Calculated properties

gaseous TiCl4(thf)⁺, doublet, cation of: tetrachloro(tetrahydrofuran)titanium by ωB97X-D3(BJ) -> Ti Hirshfeld charge 0.45 e, min. signed Hirshfeld charge on one Cl atom -0.02 e, most positive chlorine Hirshfeld atomic charge 0.09 e, Hirshfeld fragment charge, THF 0.47 e, Hirshfeld spin on Ti 0.01, minimum Hirshfeld spin population on any Cl atom 0.00
4H-SiC with SiO$_2$ films on its polar faces, O vacancy (charge 0; 2.5 Å into the amorphous SiO2 from the interface at the C face (000-1) of 4H-SiC; nearest its centre are Si at 1.3 Å, Si at 1.4 Å and O at 2.3 Å) in a stack by PBEsol on HSE06 geometries (remark: atoms' shifts narrowly missed their lab check; one small model of the interface) -> initial-state shift in the 2p binding energy of one silicon atom caused by the defect centered 3.3 Å away -0.08 eV, initial-state shift in the 2p binding energy of one silicon atom caused by the defect centered 3.6 Å away 0.09 eV, change in Si 2p binding energy on introducing the defect (initial-state model, single atom, lower in value of 2 kinds of site 3.8 Å from the defect centre) -0.05 eV, initial-state contribution to the defect-induced Si 2p binding-energy shift ΔE$_B$ of an individual atom 3.8 Å from the defect center (algebraically higher of 2 distinct shifts at that distance) 0.10 eV
amorphous In-Zn mixed oxide with a molar In-to-Zn ratio of 1:3, O atom (bonded to 1 In and 3 Zn; 3.43 Å from the defect) at an O vacancy (charge +2; the missing O was bonded to 4 Zn; nearest metals Zn at 1.8 Å, Zn at 1.9 Å, Zn at 2.0 Å, Zn at 2.1 Å and Zn at 3.0 Å) by HSE06 on r2SCAN geometries (remark: such values missed their lab check; a learned potential made the glass; the sign means little, as η is near 1) -> oxygen-17 quadrupolar coupling C_Q -2.38 MHz
NbSi$_2$ [No. 180], niobium vacancy ($\mathrm{Vac_{Nb}}$) diffusion, self-diffusion, element-rich limits from the pure elements or the onset of spontaneous vacancy formation, other compounds neglected by RPBE on r2SCAN geometries (remark: the same calculation in r2SCAN missed its lab check; an upper bound; diffusion in real samples may be far faster) -> activation energy for diffusion including vacancy formation in the niobium-rich limit 8.08 eV, activation energy for diffusion including vacancy formation in the silicon-rich limit 6.50 eV
beta-Ga$_2$O$_3$, zirconium-beryllium pair ($\mathrm{Zr_{Ga}}$–$\mathrm{Be_{Ga}}$), charge +1, spin 1/2, on the Ga site with 4 O at a mean 1.84 Å and the Ga site with 6 O at a mean 2.00 Å, about C1 symmetry, nucleus: O with 1 Be at 1.60 Å and 2 Ga at 1.83 to 1.94 Å, 2.66 Å from the atom with the most spin by r2SCAN on HSE06 geometries -> ¹⁷O C$_Q$ 5.04 MHz, Voronoi spin population of the atom 0.044 electrons
(In, Ta) co-doped rutile TiO$_2$ with 1 In and 1 Ta on Ti sites in 16 formula units, lowest-energy config. found, zero-stress cell, s.g. Cm, ideal-rutile axes a ≤ b, monodomain, const. strain, 0 K by PBEsol (remark: the same calculation in r2SCAN+rVV10 missed its lab check; the rutile cell can't hold a distortion that may lower it; functionals disagree on how polar it is; the cell is polar, so this may be a frozen ferroelectric's response; undoped rutile TiO2 comes out much too soft) -> mean zero-frequency dielectric permittivity ε(0) 267, static dielectric constant along a 285, static relative permittivity along the b axis 285, static dielectric constant along c 232
hydroxylated rutile SnO2(110), with 4.7 terminal OH and 4.7 bridging OH per nm², C atom (in CH4GaO; bonded to 3 H and Ga) of the adsorbed product of the step O-GaMe2* + H2O → O-GaMe(OH)* + CH4 (earlier: GaMe3 binds at O-H and loses Me as CH4), coverage 0.78 per nm² by PBEsol ΔSCF on r2SCAN+rVV10 geometries (remark: its lab check passed, but had no case like this; the product may have lower forms) -> C 1s core ionization energy (relative to the vacuum level of the surface with no adsorbate, calibrated using one experimental peak) 289.36 eV
Cu [No. 225], ordered alloy with phosphorus at a site fraction x = 1/16 on the copper sublattice, neutral Cu$_{15}$P cell of space group Im-3m, uniaxial tension along [110], other stress components relaxed by r2SCAN -> volumetric strain at a tensile strain of 1% 0.3 %, volumetric strain at a tensile strain of 2.5% 0.7 %, volumetric strain at a tensile strain of 5% 1.1 %, volumetric strain at a tensile strain of 6.2% 1.3 %, volumetric strain at a tensile strain of 7.5% 1.4 %, volumetric strain at a tensile strain of 8.8% 1.4 %